Computed values

| crystal | symmetry | case | functional | result | experiment |
|---|---|---|---|---|---|
| Mg$_3$BiPAs$_2$ | P-6m2 | pressurized to 2 GPa | DFT-r2SCAN | volume 28.2 Å³/atom | - |
| Fe | Fm-3m | - | DFT (LDA) | density 9.600 g/cm³; mean distance to the nearest neighbour 2.391 Å; lattice constant a 3.381 Å; mean distance from the Fe site to its 12 nearest neighbours 2.391 Å | Fe (phase not stated): density = 7900 kg/m³ (100 K) |
| LiScAs$_2$O$_7$ | C2 | - | WC | computed band gap 3.46 eV | - |
| Ga$_3$Ge$_2$ | P4/mbm | - | DFT-PBEsol | volume 19.0 Å³/atom | - |